Calculated properties

gas-phase ion-pair formation e⁻ + RhCp(thf) → Rh(thf)⁺ + Cp⁻ + e⁻, thf: tetrahydrofuran
functional: ωB97M-V//ωB97X-D3(BJ)
remark: not checked against measurements
thermochemical threshold at 0 K: 7.38 eV

ScCp2Cl adsorbed on Sc/Si-terminated ScSi(010) (axes c < a < b)
functional: RPBE//rev-vdW-DF2
remark: the same calculation in rev-vdW-DF2 missed its lab check on binding energies
harmonic Gibbs free energy of adsorption at 10 Pa and 200 °C: 0.75 eV
harmonic Gibbs free energy of adsorption at 10 Pa and 300 °C: 1.04 eV
harmonic Gibbs free energy of adsorption at 10 Pa and 400 °C: 1.33 eV

Br + Sr system (two neutral atoms in free space), lowest state identified, spin-unrestricted SCF
functional: scalar-relativistic PBE0
remark: unlike r2SCAN's
net number of unpaired electrons at 1.3 Å: 1

surface reaction CHC(O)CF(O)O_ads → CHCO_ads + OCFO_ads over Cu(111)
functional: optB88-vdW//rev-vdW-DF2
remark: not checked against measurements
energy change of the surface reaction, each species adsorbed on its own: -1.53 eV

amorphous In-Ga-Zn-O (In:Ga:Zn = 2:1:2), In atom (bonded to 5 O at 2.11 to 2.38 Å), defect-free, melt-quenched sample 4
functional: r²SCAN
remark: such values missed their lab check, which had only other elements; a learned potential made the glass
C_Q(¹¹⁵In): -210 MHz
electric field gradient asymmetry parameter: 0.72

OH-terminated m-HfO2(-111) (terminal OH: 2.3 nm⁻², bridging OH: 2.3 nm⁻²), N atom (bonded to 2 C and Hf, and to Hf of the surface; one of 2 alike) of intact adsorbed Hf(NMe2)4, surface coverage 0.76 nm⁻²
functional: HSE06 ΔSCF on r2SCAN+rVV10 geometries
remark: its lab check passed, but had no case like this; at best metastable, as a reacted form is lower
N 1s core-level binding energy (CLBE, from the surface's pre-adsorption vacuum level, aligned to one measured peak): 402.84 eV

gaseous Fe(CO)3(NH3)⁺, cation of: amminetricarbonyliron
functional: ωB97M-V//ωB97X-D3(BJ)
remark: a ground state's spin is unsure
spin multiplicity of the ground state: 4

gaseous Se(CF3)Cl, name: chloro(trifluoromethyl)selenium
functional: binary-encounter-Bethe (BEB) theory on Hartree-Fock orbitals with an ωB97M-V threshold
remark: not checked against measurements
maximum of the total ionization cross section σ_ion(E) for electron collisions: 10.3 Å²
electron ionization (EI) cross-section peak energy: 88 eV